DFT results

unsupported (211) nanosheet comprising 5 cationic layers of antipolar Pbca-HfO$_2$, Miller indices referred to a 10.0 × 5.2 × 5.0 Å cell, under -1.5% biaxial strain, clean surfaces | r2SCAN+rVV10 (remark: not checked against measurements; the k-mesh can miss a band edge) | mean electron affinity χ of the two faces, referenced to the bulk conduction band minimum 2.86 eV
unsupported 6-cation-layer (010) slab cleaved from ferroelectric o-ZrO$_2$ (Pca21), polar axis: c, adsorbed HCl: 2 per face, cell area: 27 Å² | r2SCAN+rVV10 (remark: not checked against measurements; sensitive to the arrangement of H; the k-mesh can miss a band edge) | mean electron affinity χ of the two faces, referenced to the bulk conduction band minimum 4.35 eV
m-Hf$_{0.5}$Zr$_{0.5}$O$_2$ (111) slab in vacuum (P21/c, 2 cation layers), 49 Å² in-plane cell with alternate Hf and Zr layers, 4 O replaced by 4 × 2 F at each of the two surfaces | HSE06 on r2SCAN+rVV10 geometries (remark: not checked against measurements; it may have no barrier to the lower form; only metastable; the k-mesh can miss a band edge) | EA (bulk band edge, higher-vacuum-level surface) 5.63 eV | bulk-based EA of the surface with the lower E$_{vac}$ 5.60 eV
unsupported (110) slab of rutile TiO$_2$ (space group P42/mnm) containing 4 cation layers, 2×1 cell, with 1 × (O replaced by 2 F) on each face per 38 Å² cell | one-shot HSE06 on r2SCAN+rVV10 orbitals and geometries (remark: not checked against measurements; one-shot gaps come out too wide in this compound; the k-mesh can miss a band edge) | mean electron affinity χ of the two faces, referenced to the bulk conduction band minimum 4.95 eV
6-cation-layer α-Ga$_2$O$_3$(11$\bar{2}$0) slab (corundum, R$\bar{3}$c) in vacuum, bare slab, Miller indices for a 5.0 × 5.0 × 13.4 Å cell | one-shot HSE06 on r2SCAN+rVV10 orbitals and geometries (remark: not checked against measurements; the k-mesh can miss a band edge) | mean electron affinity χ of the two faces, referenced to the bulk conduction band minimum 4.57 eV